Simulation summary

monoclinic La6S3Se2Si (C2/m) | HSE06 | theoretical VBM–CBM gap 0.00 eV